Compound & Space group & System & Functional & QTAIM atomic charge of Mg in the ground state [e] \\
\hline
monoclinic HfO2 & P2_1/c, #14 & S dopant on an O site adjacent to a Mg dopant on a Hf site, charge +2, on the O site with 3 Hf at 2.04 to 2.14 Å, atom: Mg with 5 O at 1.94 to 2.17 Å, 1 S at 2.34 Å and 2 Hf at 2.75 to 2.84 Å, part of the defect & r²SCAN & 1.64 \\